Simulation summary

Calculations on chlorine replacing nickel at a Σ5 (310)[001] symmetrical tilt boundary in CsCl-structured NiAl (solute coverage 1.29 atoms/nm²) with RPBE (remark: not checked against measurements) yield a most-stable-site segregation energy, bulk NiAl same-site reference, negative when bound of -1.64 eV.